Simulation summary

LAK run on gahnite (ZnAl2O4), H at the O position, 1 out of 16 (remark: doubtful: it includes the strain energy of another functional's geometry) finished: energy of substitution = 7.86 eV
PBEsol run on (0001) Co7Ni2 surface in #162, 12.0 Å thick film finished: D(E) averaged from about 0.2 eV below to about 0.2 eV above E_F = 1.115 states/eV per atom, spin polarisation near the Fermi level = -71.00 %, largest single-site spin moment (m_max) = 1.779 μ_B
HSE06 run on hexagonal InGaO3, Cr at the Ga position, 1 out of 6 (remark: doubtful) finished: calculated width of the largest electronic gap close to E_F = 1.451 eV, calculated E_gap (HOMO-LUMO) = 1.451 eV [experimental value: undoped InGaO3 (β-Ga2O3 type, C2/m): band gap 3.3 eV (approximate)]
r²SCAN run on ZnGa6SnN8 in #6, neutral Ga interstitial, 32-atom supercell, referenced to the pure elements finished: E_form = 6.35 eV
PBEsol run on Bi2Sb2S3Te3, neutral Te vacancy (6-fold site) in a sheet, 20-atom supercell finished: ionization energy = 4.73 eV
HSE06 run on Ba2MgF6 in P-3m1, (10-10) surface, 14.9 Å film finished: calculated bandgap energy = 6.72 eV
OFR2 run on BiTeSe4 in #2 finished: D(E) averaged from about 0.4 eV below to about 0.4 eV above E_F = 0.568 states/eV per atom
MEAM (force field) run on MnNi2 in #141 finished: V/N = 11.4 Å³ per atom